According to HSE06, the nitrogen-tin pair ($\mathrm{N_{O}}$–$\mathrm{Sn_{Si}}$) in alpha-quartz silicon dioxide (charge 0, spin 1/2, about C1 symmetry, nucleus: N with 1 Si at 1.71 Å and 1 Sn at 1.99 Å, part of the defect and with the most spin) has a PAW-sphere p spin population of the atom of 0.564 electrons.